1. YIn<sub>2</sub>SnSe<sub>4</sub> (P2/m, no. 10), Se<sub>Sn</sub><sup>×</sup>, 32-atom cell, from the pure elements: WC (remark: doubtful: it includes the strain energy of another functional's geometry) formation energy 1.4 eV
2. LiZrNiIn (F-43m, no. 216), Vac<sub>Zr</sub><sup>×</sup>, 32-atom cell: r²SCAN mean outward shift of the defect site's first shell of neighbours -0.453 Å, largest shift of a host atom 0.985 Å
3. CrMo<sub>2</sub>CN<sub>2</sub> (P-6m2, no. 187), S<sub>N</sub>, 1 in 8: HSE density of states within about 0.4 eV of the Fermi level 0.173 states/eV per atom, spin polarisation near the Fermi level -25.42 %, net spin moment of the cell 10.58 μB, largest spin moment on one atom 2.556 μB
4. MgCdZn<sub>4</sub>O<sub>6</sub> (100) surface (C2/m, no. 12), 6.5 Å film: HLE16 electron affinity 4.5 eV
5. MgY<sub>3</sub>Sc<sub>3</sub>Se<sub>8</sub> (R-3m, no. 166), H<sub>i</sub><sup>×</sup>, 30-atom cell, from the pure elements: HSE (remark: doubtful: it includes the strain energy of another functional's geometry) formation energy 0.2 eV
6. Sc<sub>2</sub>TiVO<sub>6</sub> (R3, no. 146), Hf<sub>Sc</sub> (site 2 of 2), 12.5% Hf: GGA-PBEsol (remark: not the ground state) net spin moment of the cell 11 μB, largest spin moment on one atom 1.820 μB
7. CaAuAs, (11-20)-oriented film, about 11 Å thick (on the ordered crystal's own axes), with Sb for the outermost As: GGA-PBEsol density of states within about 0.2 eV of the Fermi level 0.291 states/eV per atom
8. In<sub>4</sub>Al<sub>3</sub>As<sub>4</sub>Sb<sub>3</sub> (Imm2, no. 44), Vac<sub>As</sub><sup>×</sup> (site 4 of 4), 28-atom cell, from the pure elements: PET-MAD-S 1.6+D3(BJ) (machine-learned potential) formation energy 2.7 eV
9. TiCo<sub>2</sub>NiSi<sub>2</sub> (Pmn2<sub>1</sub>, no. 31), Ni<sub>Ti</sub><sup>×</sup>, 24-atom cell: r²SCAN largest shift of a host atom 0.166 Å
10. AuCu<sub>2</sub>Zn (Pmmm, no. 47): PET-OMat-S (machine-learned potential) formation energy -0.1 eV/atom
11. Sc<sub>3</sub>Ni<sub>3</sub>Li<sub>2</sub>ZnAl<sub>3</sub> (Imm2, no. 44): GGA-PBEsol volume 14 Å³/atom
12. Ti<sub>3</sub>AlB<sub>4</sub> (Pmmm, no. 47), Cd<sub>Al</sub>, 1 in 4: OFR2 substitution energy 0.9 eV
13. Nb3Ir (Pm-3n): TM density of states within about 0.4 eV of the Fermi level 0.755 states/eV per atom
14. Zr3TaS8 (R-3m), neutral S interstitial, 24-atom cell, from the pure elements: r²SCAN+D3(BJ) formation energy 1.1 eV
15. RbNa<sub>2</sub>NiO<sub>2</sub> (I4/mmm, no. 139): r²SCAN net magnetic moment 0.2 μB/atom
16. VCr<sub>4</sub>Al (F-43m, no. 216), Fe<sub>Cr</sub>, 1 in 16: vdW-DF-cx density of states within about 0.4 eV of the Fermi level 0.684 states/eV per atom